Computed values

crystal, symmetry, method, result
Pd2GeO6, Pnnm, r2SCAN, "b-axis hole mass mh,b 2.1 m₀; m*h,∥c 3.0 m₀; hole effective mass along the a axis 3.4 m₀"
KLiPuBr5, C2/c, r²SCAN+rVV10, magnitude of the Pu spin magnetic moment with spin-orbit coupling 4.64 μB; total spin magnetization with SOC 4.86 μB per formula unit
Sr3Rh7Cu2, R-3m, r2SCAN, "plasma energy 3.49 eV; rms Fermi velocity ⟨v_F²⟩^(1/2) 3.43 ×10⁵ m/s; product of resistivity and mean free path 14.6 ×10⁻¹⁶ Ω m²; ωp,min 2.61 eV; largest intraband plasma frequency 3.85 eV; product of bulk resistivity and mean free path (ρ0λ) along the optimal axis 12.4 ×10⁻¹⁶ Ω m²"
CaSn2Sb, P4/mmm, r²SCAN+rVV10, average volume per atom 26.7 Å³ per atom